| Formula | Space group | Case | Method | Remark | C_Q(⁹¹Zr) [MHz] |
|---|---|---|---|---|---|
| monoclinic ZrO2 | P2_1/c, No. 14 | Ir-for-Zr substitution (IrZr), charge +3, spin 2, about C1 symmetry, nucleus: Zr with 7 O at 2.04 to 2.26 Å, 3.23 Å from the atom with the most spin | r²SCAN on HSE06 geometries | not checked against measurements | 23.7 |